[r2SCAN] SrCa₃Si₄ (Pmm2): crystallographic density Dx = 2.69 g/cm3, energy above the convex hull of competing phases = 10 meV/atom, E_coh = 3.93 eV per atom, DOS(EF) = 0.36 per eV per atom
[r2SCAN+D4] BiSe₂ (C2/m), neutral selenium vacancy defect: net moment change per monovacancy (ΔM_vac) = 0.00 μB
[r2SCAN+rVV10] (100) VCuAl₂ surface (P4/mmm): surface formation energy = 2.17 J m⁻²
[r2SCAN] (112̄0) GaSiO₃ surface (P3̄1m): surface formation energy = 1.27 J m⁻²
[HSEsol] GaVF₆ (R3̄): calculated band gap = 3.53 eV
[r2SCAN, against HSE06's band edges] Bi₃ScS₆ (R3̄), strontium incorporated on the bismuth sublattice: position of the defect's donor level below E_CBM = 1.87 eV, acceptor transition level relative to the valence band maximum = 0.57 eV, energy separation between the deepest defect level and the nearest band edge = 0.57 eV
[r2SCAN] CuGeAsS (I2₁2₁2₁): crystallographic density Dx = 5.02 g/cm3, energy above the convex hull of competing phases = 86 meV/atom, E_coh = 3.57 eV per atom
[RPBE] (112̄2) NiAs-type CuSn surface: RPBE ΔE_ads(*N) = 1.31 eV